- yttrium cobalt fluoride YCoF$_5$ [C2/c]: PBEsol+DMFT maximum long-time d-shell magnetic moment in the paramagnetic phase 2.925 μB, highest instantaneous on-site magnetic moment of the d electrons 2.938 μB